compound, case, functional, remark, result
Al(Me-amd) adsorbed on Al-terminated RuAl(100), "Me-amd: N,N'-dimethylacetamidinate", rev-vdW-DF2, -, r(C–C) within the adsorbate 1.52 angstrom
Ta(110) with Mo in a quarter of its top layer, -, r2SCAN+rVV10, the added element's arrangement is assumed, electron work function 4.85 eV